TaWN2 [Pmm2], C_N center (next to 6 Ta), 1-in-12 replacement; DFT (PBE); ΔE_sub 0.35 eV